DFT results

Task: estimate the optB88-vdW result for the (010) surface of HfNb3C2N2 (space group Cm) (4.6 Å film).
Answer: work function 4.1 eV

Task: estimate the N12 result for the (001) surface of Co2Pt (space group I41/amd) (21.9 Å film).
Answer: work function 4.8 eV

Task: estimate the HSE06 result for the (101) face of NiAu (space group #129) (film 10.4 angstroms in thickness) (remark: doubtful: the cells may be in different spin or electronic states, so their differences needn't come from the stated change).
Answer: work function 4.7 eV

Task: estimate the HSE06 result for a (001) film of Mo (about 8 Å thick, with W for the outermost Mo).
Answer: work function 4.3 eV

Task: estimate the PBEsol result for a (10-10) slab of Ca2MgRh3 (slab thickness of about 10 Å, indexed in the ordered cell, Ca atoms nearest the surface replaced with La).
Answer: work function 2.9 eV

Q: What does SG4 give for the (010) face of In2AlF6 (space group #12) (film 14.5 angstroms in thickness) (remark: doubtful)?
A: The work function is 5.5 eV.

Q: What does r2SCAN give for the (010) surface of IrCoNiAl3 (space group Amm2) (6.2 Å film)?
A: The work function is 4.8 eV.

Q: What does PBEsol give for the (111) face of dinickel silicide (space group #225) (film 6.1 angstroms in thickness)?
A: The work function is 4.5 eV.
Measurements on Ni2Si (Pnma) find a work function of 4.79 eV (polycrystal).

Q: What does r2SCAN+rVV10 give for the (10-10) face of RuIr (space group #164) (film 9.4 angstroms in thickness)?
A: The work function is 5.2 eV.

Task: estimate the PBEsol result for the (100) face of Rh5Ge2Si (space group #55) (film 8.1 angstroms in thickness).
Answer: work function 4.6 eV

Q: What does HSE12s give for the (001) face of SrMg4Ag2 (space group #136) (film 4.6 angstroms in thickness) (remark: doubtful)?
A: The work function is 3.4 eV.

Q: What does LDA give for a (101) slab of CoIn2 (with a thickness of about 8 Å)?
A: The work function is 4.6 eV.